Calculated properties

bare α-Al2O3(0001), N atom (bonded to 2 C and Si, and to Al of the surface) of intact adsorbed SiMe3(NMe2), coverage 0.73 per nm² / r2SCAN+rVV10 / bond distance R(N–C): 1.49 angstrom / bond distance R(N–Si): 1.83 angstrom / bond length between adsorbate N and surface Al: 1.99 angstrom / height relative to the topmost heavy atom of the surface before adsorption: 2.3 angstrom